With r2SCAN, we obtain for tungsten nickel boride (W3NiB3) (Cmcm, No. 63) a compression modulus of 352 GPa.
Calculations on BaCoSiO4 (P63) with r2SCAN+U yield a compression modulus of 76 GPa.
Calculations on Y3MgAl2 intermetallic (P-3m1, No. 164) with r2SCAN yield a mean atomic volume of 24.4 Å3/atom.
Calculations on the (0001) surface of D019 Ti3Ga (P63/mmc) with r2SCAN yield a DFT-r2SCAN adsorption energy of atomic fluorine of -3.265 eV.
Calculations on the (0001) surface of TiWNi6 (P-6m2) with r2SCAN (remark: on the TiNi3 side of (0001), O next to Ti, H to Ni and Ti) yield a r2SCAN activation energy for dissociation of adsorbed H2O of 0.40 eV and a TS energy for H2O bond scission calculated with the r2SCAN meta-GGA of -0.495 eV.
Calculations on ordered AlSb0.5P0.5 (I-42d, No. 122) with G0W0 from r2SCAN (with r2SCAN's spin-orbit coupling added) yield a theoretical lowest direct G₀W₀ quasiparticle gap including SOC of 1.98 eV and a theoretical energy difference between the lowest direct and fundamental quasiparticle gaps (G₀W₀ including spin–orbit coupling) of 0.00 eV.
With r2SCAN, we obtain for magnesium cadmium oxide (Mg5CdO6) (C2/m, No. 12) a compression modulus of 161 GPa.
With r2SCAN, we obtain for the (20-1) surface of Y3AgGa3 (C2/m) a γ_surf of 0.97 J/m².
With r2SCAN, we obtain for a neutral O vacancy in Bi14CrO24 (P1) (O-rich) a formation enthalpy of 3.04 eV.
With r2SCAN, we obtain for CoIr3 intermetallic (I4/mmm, No. 139) a theoretical E_g of 0.00 eV.
With r2SCAN, we obtain for the (010) surface plane of SrPdCd4 intermetallic (Cmcm, No. 63) a work function Φ of 3.65 eV.
With r2SCAN+U, we obtain for Ni8Sn7V(BO3)16 (R-3) a ΔE_f of -2.21 eV atom⁻¹.
Calculations on ScHfRu2 intermetallic (Fm-3m, No. 225) with r2SCAN, with faces that a learned potential relaxed and DFT didn't yield a formation energy of a 5 nm nanoparticle from MLIP-relaxed slabs (no DFT relaxation) of -0.412 eV atom⁻¹.
Calculations on CrRh3 intermetallic (Pm-3m, No. 221) with r2SCAN yield a modulus of rigidity (G) of 143 GPa and an elastic modulus of 359 GPa.
With HSE06, we obtain for InGaAsP (R3m, No. 160) a theoretical smallest direct gap of 0.66 eV.
Calculations on YMgGa intermetallic (P-62m, No. 189) with r2SCAN yield a direction-averaged CLTE at 300 K (full QHA with r2SCAN) of 13.9 10⁻⁶/K and a percentage of the positive CTE contribution offset by negative-Grüneisen modes at 300 K (r2SCAN) of 0.00 %.